{"formula": "barium calcium lanthanum antimonide (Ba2CaLaSb2)", "sg": "P-4m2, No. 115", "xc": "HSE", "calculated bandgap energy [eV]": 0.0}
{"formula": "La-Ag-Sn compound LaAgSn", "sg": "P63mc, No. 186", "xc": "GGA-PBEsol", "volumetric mass density [g/cm³]": 7.913, "mean NN distance [Å]": 2.944, "unit-cell parameter a [Å]": 4.786, "c [Å]": 7.732, "⟨dNN⟩ (Ag site, 10-fold coordination) [Å]": 3.206}
{"formula": "cesium hexabromoniobate(V) (CsNbBr6)", "sg": "R-3m, No. 166", "xc": "r²SCAN", "average volume per atom [Å3/atom]": 39}
{"formula": "Mn-Ni-Ga compound MnNi3Ga2", "sg": "P-3m1, No. 164", "case": "-1.5% biaxial strain in the (0001) plane", "xc": "r²SCAN", "lowest ω_opt(Γ) (< 0 if imaginary) [cm^-1]": 89.54}
{"formula": "antiperovskite Y3AlC", "xc": "GGA-PBEsol", "formation energy [eV/atom]": -0.5}
{"formula": "Sr-Rh-Ga compound SrRhGa6", "sg": "P4/mmm, No. 123", "xc": "HSE", "remark": "doubtful: it includes the strain energy of another functional's geometry", "formation energy [eV/atom]": -0.5}
{"formula": "TaMo6", "sg": "R-3m", "xc": "GGA-PBEsol", "average volume per atom [Å3/atom]": 16}
{"formula": "yttrium scandium indium nitride (YSc2In2N5)", "sg": "Cm, No. 8", "case": "+4.5% biaxial strain in the (001) plane, other dimensions held", "xc": "HSE", "calculated bandgap energy [eV]": 2.2}
{"formula": "V2Pt2S6TeSe", "sg": "Cm, No. 8", "xc": "MS1", "magnetic moment [μB/atom]": 0.2}
{"formula": "Cs2SrMnI2Br4", "sg": "I4/mmm, No. 139", "xc": "HSE", "calculated bandgap energy [eV]": 4.4}
{"formula": "Zn4STe3", "sg": "R3m, No. 160", "xc": "LDA", "average volume per atom [Å3/atom]": 25}
{"formula": "Ga4Se3S5", "sg": "P1, No. 1", "xc": "mTASK", "calculated minimum direct band gap [eV]": 2.182}
{"formula": "Zr-Cd-Zn compound Zr2CdZn6", "sg": "P6/mmm, No. 191", "xc": "PET-OMAD-S (machine-learned potential)", "arithmetic mean of the Voigt and Reuss shear moduli [GPa]": 39.54, "modulus of elasticity (Hill average) [GPa]": 103.2, "elastic constant C11 [GPa]": 164.3, "elastic constant C12 [GPa]": 63.13, "elastic constant C13 [GPa]": 71.66, "elastic constant C33 [GPa]": 89.69}
{"formula": "Cu2CaGeS4", "sg": "I-42m", "xc": "r²SCAN", "volumetric mass density [g/cm³]": 3.743, "mean NN distance [Å]": 2.316, "unit-cell parameter a [Å]": 5.884, "c [Å]": 9.432, "⟨dNN⟩ (Ca site, 4-fold coordination) [Å]": 2.736}
{"formula": "Mg5S4Te", "sg": "I-4, No. 82", "xc": "HSE", "calculated bandgap energy [eV]": 3.8}
{"formula": "Ag3NbSeTe3", "sg": "R3m", "case": "on the lattice of K3NbSeTe3", "xc": "r²SCAN", "mean NN distance [Å]": 2.619, "⟨dNN⟩ (Ag site, 5-fold coordination) [Å]": 3.084}
{"formula": "copper aluminum gallium telluride (Cu2AlGaTe4)", "sg": "I-4, No. 82", "xc": "PET-OMat-S (machine-learned potential)", "remark": "without LO-TO splitting", "maximum zone-center phonon frequency (no LO-TO splitting) [cm^-1]": 292}
{"formula": "magnesium scandium molybdenum oxide (MgScMoO4)", "sg": "Imma, No. 74", "xc": "SevenNet-0 (machine-learned potential)", "remark": "doubtful: it relaxed to a cell whose proportions differ from the given one's by over 8%", "average volume per atom [Å3/atom]": 12}
{"formula": "titanium germanide (TiGe)", "sg": "P213, No. 198", "case": "on the lattice of CrGe", "xc": "HSE", "lowest ω_opt(Γ) (< 0 if imaginary) [cm^-1]": -39.84}
{"formula": "Pt-Pd compound PtPd3", "sg": "Cmmm, No. 65", "xc": "PET-MAD-S 1.6 (machine-learned potential)", "formation energy [eV/atom]": 0.0}
{"formula": "Y-Pd-Al compound Y2PdAl6", "sg": "P-3m1, No. 164", "xc": "LDA", "calculated bandgap energy [eV]": 0.0}
{"formula": "cobalt molybdenum fluoride (CoMoF6)", "sg": "R-3, No. 148", "xc": "GGA-PBEsol", "remark": "not the ground state", "lowest ω_opt(Γ) (< 0 if imaginary) [cm^-1]": 87.46}
{"formula": "LaFBr2", "sg": "P63/mmc", "xc": "HSE06+D3", "lowest ω_opt(Γ) (< 0 if imaginary) [cm^-1]": 12.78}
{"formula": "tungstenite (tungsten disulphide)", "sg": "P63/mmc, No. 194", "case": "-1.5% uniaxial strain along [1-100]", "xc": "r2SCAN+D3(BJ)", "total energy per atom referenced to zero strain [meV/atom]": 3.239, "uniaxial tensile stress (negative in compression) [GPa]": -3.800}